Computed values

PtCu$_{2}$Al$_{3}$ (P-3m1, No. 164) was studied in PET-OMat-S (machine-learned potential), where its Hill shear modulus equals 29.05 GPa, its E$_{Hill}$ equals 81.38 GPa, its c$_{11}$ equals 207.2 GPa, its c$_{12}$ equals 113.9 GPa, its c$_{13}$ equals 87.13 GPa and its c$_{33}$ equals 239.7 GPa. Within PBE0, LuBiO$_{4}$ (P2$_{1}$/c, No. 14) is found to have a calculated band gap E$_{g}$ of 3.12 eV. A15 Nb3Sn (Pm-3n) (+3% biaxial strain in the (001) plane, other dimensions held) was studied in LDA (VWN), where its DOS near E$_{F}$ (about ±0.2 eV) equals 1.390 states/eV per atom. Within vdW-DF-C09, ordered K$_{0.5}$Li$_{1.5}$S (R-3m, No. 166) is found to have a hole conductivity effective mass (directional harmonic mean) of 1.149 mₑ, a Hill shear modulus of 16.45 GPa, an E$_{Hill}$ of 42.42 GPa, a c$_{11}$ of 64.05 GPa and a c$_{12}$ of 33.92 GPa. ordered Cd$_{0.25}$Hg$_{0.75}$S (R3m, No. 160) (+2.4% uniaxial strain along [1-100], other dimensions held) was studied in PET-OMAD-S+D3(BJ) (machine-learned potential), where its ΔE vs. the undeformed cell equals 3.879 meV atom⁻¹ and its applied uniaxial stress (σ > 0 for tension) equals 2.102 GPa. Within N12, Ti$_{3}$VC$_{2}$N$_{2}$ (R-3m, No. 166) is found to have a mean atomic volume of 9.1 Å^3/atom. PdAuAg$_{2}$Sn$_{6}$ (P2, No. 3) was studied in DFT-r2SCAN, where its DOS near E$_{F}$ (about ±0.2 eV) equals 0.376 states/eV per atom. Within r2SCAN-L, 1T-PdSe2 (P-3m1) (+2% uniaxial strain along [1-100]) is found to have a power reflection coefficient at 589 nm of 69.64 %, an optical constant n at 589 nm of 2.589, an absorption index k at 589 nm of 4.607, an optical constant n at 193 nm of 1.666 and an absorption index k at 193 nm of 0.795. Within PET-MAD-S 1.6 (machine-learned potential), Ag$_{2}$CuGeSe$_{2}$Te$_{2}$ (P1, No. 1) is found to have an enthalpy of formation of -0.11 eV/atom. Nb$_{3}$VN$_{5}$ (Cm, No. 8) was studied in DFT-PBEsol, where its mean atomic volume equals 10.6 Å^3/atom. Within r2SCAN+D3(BJ), TaWV$_{2}$S$_{8}$ (Pmm2, No. 25) (no spin) is found to have a DOS near E$_{F}$ (about ±0.4 eV) of 0.542 states/eV per atom and a ΔE with respect to the FM-initialized state of 130.4 meV per V atom. Co$_{3}$Au$_{3}$Sn$_{2}$ (Pm, No. 6) (+2% uniaxial strain along [010], other dimensions held) was studied in DFT-r2SCAN, where its calculated band gap E$_{g}$ equals 0.00 eV.